Calculated properties

Compound; System; Method; Remark; Result
(101) face of α-cristobalite (SiO2) bearing 4.9 single silanols (≡Si–OH) per square nanometre; "reaction O-GaMe2* + H → O-GaMe(CH2)* + H2 (hydrogen abstraction by a radical; following O-H* + GaMe3 → O-GaMe2* + CH4; the grafted Ga is bonded to one O and one OH of the surface), 1.63 nm² supercell"; r²SCAN+rVV10; no other adsorption site was searched; change in zero-point energy upon adsorption, before any reaction 0.01 eV
silicon (100)-(2×1) with a single iodine on each dimer atom; etch step (*Si)2(*SiI)SiI + I(g) → (*Si)2SiI2 + *SiI• (I• breaking the Si-Si dimer bond), 1.18 nm² surface cell; r²SCAN+rVV10; "includes the strain of a crowded layer; without the halogen atom's spin-orbit coupling"; ZPE correction to E_ads before reaction 0.01 eV
hydroxylated monoclinic HfO2(-111) with 2.3 terminal and 2.3 bridging OH/nm²; "reaction O-HfCl3* + H2O → O-HfCl2(OH)* + HCl (co-reactant's ligand exchange; following O-H* + HfCl4 → O-HfCl3* + HCl; the grafted Hf is bonded to two O and one OH of the surface), 1.31 nm² surface cell"; r²SCAN+rVV10; -; "ZPE(adsorbed state before reaction) − ZPE(separated reactants) 0.12 eV; zero-point energy correction to the reaction energy from the separated reactants to the separated products -0.04 eV"
hydroxyl-terminated α-Al2O3(0001), 15.3 bridging OH per nm²; reaction O-H* + Zr(NMe2)4 → O-Zr(NMe2)3* + HNMe2 (first ligand exchange), 1.37 nm² surface cell; r²SCAN+rVV10; -; "ZPE(adsorbed state before reaction) − ZPE(separated reactants) 0.01 eV; zero-point energy correction to the reaction energy from the separated reactants to the separated products 0.01 eV"
Si0.5Ge0.5(100) 2×1 with a single F bonded to each dimer atom; etch step F2(g) → F (on its neighbour Si and a further Si) + F (on its neighbour Si), with the surface's Si-Si parted (the first reaction of F2 near the Ge-Si dimer bond of (*Si)2(*SiF)GeF), bonded neighbors of one Ge in the initial state: F (1.74 Å), Si (2.40 Å), Si (2.41 Å), Si (2.46 Å), lateral cell area 1.22 nm²; r²SCAN+rVV10; one random arrangement of the alloy; "ZPE correction to E_ads before reaction 0.03 eV; ZPE correction to the reaction energy (separated reactants → product) 0.05 eV"
otherwise H-covered 4H-SiC(000-1) with bilayer steps; "reaction SiH2Cl2(g) → SiH2Cl* + Cl* (dissociative adsorption; SiH2Cl goes to the C atom and Cl to the Si atom) at an atom of a step's edge and a top atom bonded to it (bare Si and bare C), 2.62 nm² cell"; r²SCAN+rVV10; -; "ZPE(adsorbed state before reaction) − ZPE(separated reactants) 0.01 eV; ZPE correction to the reaction energy, separated reactants → product 0.06 eV"